DFT results

With TM, we obtain for AlMo5 in Cmmm (+1.5% biaxial strain in the (010) plane) an electronic DOS in a window of about ±0.2 eV centered on the Fermi energy of 0.838 states/eV per atom.
With SevenNet-l3i5 (machine-learned potential), we obtain for BaNiPb2 in Cmcm, no. 63 a bulk modulus B0 of 42 GPa.
With DFT-PBEsol, we obtain for Ni3AgCu2Al2 in Pmmm, no. 47 a bulk modulus B0 of 171 GPa.
With DFT-PBEsol, we obtain for sodium oxide in Fd-3m, no. 227 a calculated direct gap Eg,dir of 1.354 eV.